With r²SCAN+rVV10, we obtain for a 2-atom Pd nanocluster on the CH3-capped Si(111) surface, one CH3 per top Si atom (lowest-energy geometry found, no chemical reaction with the support) (remark: this method missed its lab check; an atom lies within the surface; the lowest form lies wholly beneath the top layer; a much lower form may have been missed; rests on an intact structure that is metastable against reacting with the surface; a lower structure may have been missed; this method wrongly makes the bulk metal magnetic; the heaped form may be barely stable, or a saddle; the flat form isn't level) a formation energy per atom relative to the bulk metal of 0.83 eV.
Calculations on a 3-atom Pd cluster on bare cubic TaN(100), distorted (lowest form found, unreacted with the surface) with r²SCAN+rVV10 (remark: this method missed its lab check; the slab's magnetism may be an artefact; this method wrongly makes the bulk metal magnetic; a soft, vacancy-free slab, unlike the real crystal) yield a formation energy per atom relative to the bulk metal of 0.70 eV.
Calculations on a 5-atom Re cluster on bare rutile TiO2(110) (lowest form found, unreacted with the surface) with PBEsol (remark: the same calculation in r2SCAN+rVV10 missed its lab check; depends on the slab's thickness) yield a formation energy per atom relative to the bulk metal of 2.73 eV, an E_b = (E_slab + n E_atom − E_cluster/slab)/n of 6.06 eV and an energy cost of dividing into two surface-bound clusters with 3 and 2 atoms of 3.39 eV.
Calculations on W_4 cluster on the clean m-ZrO2(-111) surface (lowest-energy geometry found, no chemical reaction with the support) with PBEsol (remark: the same calculation in r2SCAN+rVV10 missed its lab check) yield a formation energy per atom relative to the bulk metal of 3.18 eV and an E_b = (E_slab + n E_atom − E_cluster/slab)/n of 5.96 eV.